Computed values

[DD-PBE0 on r2SCAN geometries] interstitial Ti in a-SiN:H with 20 at.% H, lowest-energy site per supercell, averaged over supercells (remark: not checked against measurements; the glass is a bond-switching model): (+4/+3) CTL above the VBM = 0.23 eV, (+3/+1) CTL above the VBM = 1.82 eV